Calculated properties

| crystal | system | functional | remark | q_Bader(Ga) [e] | total net charge on the ligands (Bader) [e] | displacement of the Ga atom toward the vacuum [Å] | shortest Ga–surface bond length [Å] | residual coordination number of the Ga atom to the surface |
|---|---|---|---|---|---|---|---|---|
| fluorinated β-Ga2O3(010), with 11.6 F per nm² | top Ga atom (originally bonded to 3 F and 2 O) carrying 3 NMe2 (the surface has 3 F fewer), 1.37 nm² cell | r2SCAN+rVV10 | a state may be metastable; the surface is metastable, as it has a lower form | 1.79 | -1.33 | 1.56 | 1.93 | 1 |